{"compound": "Ba2Bi", "space_group": "I4/mmm", "system": "r2SCAN structure", "method": "r²SCAN + Boltzmann transport with a constant mean free path", "remark": "not checked against measurements; without dispersion, so weakly bound layers or chains may lie too far apart", "transverse orbital magnetoresistance Δρ/ρ (averaged over three axes, with field times mean free path at 100 T nm) [%]": 4.9, "transverse orbital magnetoresistance Δρ/ρ (averaged over three axes, with field times mean free path at 1000 T nm) [%]": 110, "longitudinal orbital magnetoresistance Δρ/ρ (averaged over three axes, with field times mean free path at 100 T nm) [%]": 2.8, "longitudinal orbital magnetoresistance Δρ/ρ (averaged over three axes, with field times mean free path at 1000 T nm) [%]": 31}
{"compound": "W(110) (clean surface)", "system": "Mo(CO)6 adsorbed on a full inhibitor layer of aniline (bound by aniline → C6H6N* + ½ H2; 2.0 per nm²), 10 Pa gas pressure, 1.48 nm² cell", "method": "transition-state theory on r²SCAN+rVV10", "remark": "not checked against measurements; with estimated vibrations", "log10 of the equilibrium fractional coverage by the intact molecule, ignoring reactions (250 °C)": -9.2}
{"compound": "nickel impurity at the CSL Σ3 (111)[11̄0] symmetric tilt boundary in face-centred cubic copper", "system": "areal solute density 1/0.66 nm⁻²", "method": "RPBE", "remark": "only its sign in r2SCAN was checked against measurements", "Rice-Wang change in the work of separation per solute atom (negative if embrittling) (solute at its most stable site on either fracture surface) [eV]": 0.02}
{"compound": "AlN", "space_group": "P63mc", "system": "ordered alloy with Sc on 1 of 6 Al sites, wurtzite structure, neutral Al5ScN6 cell of symmetry P31m, in shear on (10-10) along [-12-10], other stresses relaxed", "method": "PBEsol", "true shear stress (at 1.4% shear strain) [GPa]": 1.31, "true shear stress (at 3.5% shear strain) [GPa]": 3.24, "true shear stress (at 7% shear strain) [GPa]": 6.22, "true shear stress (at 10.5% shear strain) [GPa]": 8.76, "true shear stress (at 14% shear strain) [GPa]": 10.7, "true shear stress (at 17.5% shear strain) [GPa]": 11.9}
{"compound": "organosilicate glass (SiCOH) with one methyl group to three Si (modelled as Si30C10O55H30)", "system": "reaction Si-O + HCl → Si-Cl + H-O of one molecule with one Si-O bond, at one 1.62 Å bond picked as typical, with the attacked Si bonded to 4 O, and the leaving O to 2 Si at an angle of 132° to the bond, with the molecule beside it, before it reacts", "method": "r²SCAN+rVV10", "remark": "the glass is a bond-switching model", "Bader charge of the attacked Si [e]": 3.27, "Bader charge of the leaving O [e]": -1.63, "Bader charge of the molecule's Cl [e]": -0.40, "Bader charge of the transferred H [e]": 0.37}
{"compound": "bare NiSi(010), in the setting Pnma, whose b is the shortest axis", "system": "surface Ni atom (bonded to 4 Si, and to Cl and Ta of the adsorbate; 0.3 Å above the adsorbate-free surface's top heavy atom) beside intact adsorbed TaCl5, coverage 0.89 per nm²", "method": "PBEsol ΔSCF on r²SCAN+rVV10 geometries", "remark": "its lab check passed, but had no case like this; the thin slab distorts; the surface is metastable, as it has a lower form; its calibration, in a metal, may not carry over; at best metastable, as a reacted form is lower", "core-level Ni 2p3/2 binding energy (from the Fermi level, calibrated to one measured line) [eV]": 853.12}
{"compound": "diamond cubic Si", "space_group": "Fd-3m", "system": "Sb on Si's site next to a vacancy of Si, charge 0, spin 1/2, about Cs symmetry, nucleus: Si with 4 Si at 2.36 Å, 5.92 Å from the atom with the most spin", "method": "r²SCAN on HSE06 geometries", "remark": "the ground state is unsure; the isotropic part lacks core polarization", "isotropic ²⁹Si hyperfine coupling a [MHz]": -13.0, "axial ²⁹Si hyperfine coupling b (A∥ = a + 2b) [MHz]": -2.06}
{"compound": "hydroxylated α-Al₂O₃(0001) surface with 15.3 bridging OH groups per nm²", "system": "Br atom (bonded to 3 F, and to O of the surface) of intact adsorbed BrF3, adsorbate coverage of 0.73 per nm²", "method": "HSE06 ΔSCF on r²SCAN+rVV10 geometries", "remark": "its lab check passed, but had no case like this; less sure, as electrons probably drifted into a level that the hole pulls down", "core-level Br 3d5/2 binding energy (from the vacuum level of the adsorbate-free surface, calibrated to one measured line) [eV]": 78.62}
{"compound": "3C-SiC", "system": "vanadium substitutional on silicon, defect charge +1, conc. 1E20 cm-3, temp. 300 K, relaxation-time approx., w/o free-carrier scattering", "method": "HSE06 (partly with r²SCAN force constants) + T-matrix and Boltzmann transport", "remark": "the same calculation in r2SCAN missed its lab check on dopants that give free carriers; the defect's scattering is probably a little low; may not be converged in the phonon mesh; from a small supercell, whose images affect the defect strongly", "phonon frequency (below which 50% of the heat is carried) [THz]": 3.5, "phonon mean free path (below which 50% of the heat is carried) [nm]": 970}
{"compound": "wurtzite AlN with Ca on 16.7% of the cation sites and Ti on 16.7% of the cation sites", "system": "(0001) film at 0% biaxial strain, one quasi-random Al32Ca8Ti8N48 cell", "method": "r²SCAN+rVV10", "effective coordination number of Al": 3.9, "mean bond length of Al [Å]": 1.903, "effective coordination number of Ca": 4.0, "mean bond length of Ca [Å]": 2.273, "effective coordination number of Ti": 3.8, "mean bond length of Ti [Å]": 1.924}
{"compound": "PH3 adsorbed on Si-terminated MnP-type RhSi(011) (axes b < a < c)", "method": "RPBE//rev-vdW-DF2", "remark": "the same calculation in rev-vdW-DF2 missed its lab check on binding energies", "harmonic free energy of adsorption at 10 Pa (200 °C) [eV]": 0.66, "harmonic free energy of adsorption at 10 Pa (300 °C) [eV]": 0.90, "harmonic free energy of adsorption at 10 Pa (400 °C) [eV]": 1.13}
{"compound": "the product complex of the gas-phase protolysis MoH2Cp2 + N2H4 → MoH2(NH2NH)Cp + CpH", "system": "singlet", "method": "ωB97M-V//ωB97X-D3(BJ)", "remark": "not checked against measurements", "enthalpy at 298 K relative to the separated reactants [kJ/mol]": 99.8}
{"compound": "otherwise adsorbate-free GaN(101̄0) surface", "system": "reaction Ga(CH3)2* + H* → GaCH3* + CH4(g) (elimination from an adsorbed fragment; the group's CH3 leaves with the other site's H) at two bonded surface atoms (Ga-H and N-Ga(CH3)2), cell cross-section 1.32 nm² parallel to the surface", "method": "rev-vdW-DF2//r²SCAN+rVV10", "remark": "not checked against measurements", "reaction energy (to the separated products) [eV]": 0.67, "reaction energy (to the adsorbed products, before desorption) [eV]": 0.46, "desorption energy of the gaseous product [eV]": 0.20}
{"compound": "GaAl₇N₈", "space_group": "Cm", "system": "ruthenium at an interstitial site (Ruᵢ), ordered alloy, elemental reference states for all atomic chemical potentials", "method": "HSE06", "remark": "a lower state may be missing; a hybrid suits this metal reservoir poorly; not checked against measurements", "formation energy with Fermi level in mid gap [eV]": 6.93, "most stable charge with Fermi level in mid gap [e]": 2, "formation energy with Fermi level at valence band top (charge +3) [eV]": 1.17, "formation energy with Fermi level at valence band top (charge +2) [eV]": 1.70, "formation energy with Fermi level at valence band top (charge +1) [eV]": 5.02, "formation energy with Fermi level at valence band top (charge 0) [eV]": 8.70}
{"compound": "WF₆ over fluorinated rutile SnO₂(110) bearing F at 4.7 nm⁻² in terminal and 4.7 nm⁻² in bridging sites", "system": "0.78 intact molecules per nm²", "method": "r²SCAN+rVV10", "deformation energy of the surface [eV]": 0.01, "deformation energy of the adsorbate [eV]": 0.01, "interaction energy of the deformed adsorbate and surface [eV]": -0.42, "nonlocal dispersion term of the adsorption energy [eV]": -0.26}
{"compound": "reaction 2 Co(EtCp)2(g) + 9/2 [Al(N(CH3)2)3]2(g) + 49/2 H2(g) → Co2Al9(s) + 27 CH3NCH2(g) + 28 CH4(g)", "method": "ωB97M-V with measured sublimation enthalpies and rev-vdW-DF2's formation energy of the solid", "remark": "this method missed its lab check", "reaction enthalpy at 298 K [eV]": 16.72}
{"compound": "[Zr(C₂H₂O₃)(OH)₂(H₂O)₃](aq)", "system": "pentagonal bipyramidal, singlet, ligand bound by 1 alcohol O and 1 carboxyl O; ligand, in any protonation state: glycolate", "method": "ωB97M-V/SMD//B3LYP-D4 with 12 explicit outer waters", "total intrinsic atomic orbital charge on the outer waters [e]": 0.06}
{"compound": "wurtzite Al₀.₆₇Sc₀.₃₃N with Be on 6.25% of the cation sites and compensating vacancies on 2.08% of the N sites", "system": "zero stress, single Al₂₉Sc₁₆Be₃N₄₇ SQS, homogeneous polarization switching via the nonpolar h-BN-like phase", "method": "LDA", "remark": "the same calculation in r2SCAN+rVV10 missed its lab check; real films switch at far lower fields", "intrinsic coercive field from the path's steepest slope (forward) [MV/cm]": 9.2, "intrinsic coercive field from the path's steepest slope (backward) [MV/cm]": 6.5}
{"compound": "near-interface oxygen vacancy in a-SiO₂/a-InGaZnO₄, structural model 2", "system": "1.8 Å into the amorphous SiO2 from interface 1, total charge 0, reaction: Si-Si + NH3 → Si-NH2 + H-Si", "method": "HISS + transition-state theory with a kT/h prefactor", "remark": "one path at one site in one model; may include a change elsewhere in the stack; more than one step, with one saddle converged; not checked against measurements", "log10 of the zero-point-corrected forward rate per second (at 125 °C)": 7.1, "log10 of the zero-point-corrected forward rate per second (at 400 °C)": 9.7, "log10 of the zero-point-corrected reverse rate per second (at 125 °C)": -26.1, "log10 of the zero-point-corrected reverse rate per second (at 400 °C)": -9.9}
{"compound": "the gas-phase dissociative electron attachment e⁻ + TiCpBr2 → TiCpBr + Br⁻", "method": "PBE0-D3(BJ)//ωB97X-D3(BJ)", "remark": "not checked against measurements", "thermochemical threshold energy at 0 K [eV]": 0.48}
{"compound": "the gas-phase dissociation OsOCl3 → OsOCl2 + Cl", "method": "PBE0-D3(BJ)//ωB97X-D3(BJ)", "remark": "not checked against measurements", "bond dissociation energy at 0 K [eV]": 2.67}
{"compound": "Ru self-diffusion along the coincidence interface of Ru(0001) with Ta-terminated WC-type TaN(0001)", "system": "matched at 16:13 surface cells, rotated by 13.9°, TaN strained by 2.2% and 2.2%", "method": "RPBE", "remark": "the same calculation in r2SCAN missed its lab check; an idealized interface", "activation energy including any defect formation (along [2-1-10]) [eV]": 3.49, "activation energy including any defect formation (along [01-10]) [eV]": 3.49, "activation energy in the easiest direction minus the bulk's [eV]": -1.42}
{"compound": "gaseous tetramethylethylenediamine (tmeda)", "system": "C atom (bonded to 2 H, N and C; one of 2 alike), one molecule in free space", "method": "PBEsol ΔSCF on r²SCAN+rVV10 geometries", "core-level C 1s binding energy (from the vacuum level, calibrated to one measured line) [eV]": 291.03, "core-level C 1s binding-energy shift (relative to C bonded to 4 H in gaseous CH4) [eV]": 0.19}
{"compound": "O–H bond scission in adsorbed OH on Ru(0001) with an O precoverage of 7.9 × 10^14 cm⁻²", "system": "1.02 nm² of surface per periodic cell", "method": "optB88-vdW//rev-vdW-DF2", "remark": "the same calculation in rev-vdW-DF2 missed its lab check on clean surfaces' barriers", "activation barrier from the adsorbed reactant [eV]": 1.31, "reverse activation barrier from the separately adsorbed products [eV]": 1.15, "energy of the transition state less that on the clean surface, both relative to the gas [eV]": 0.89}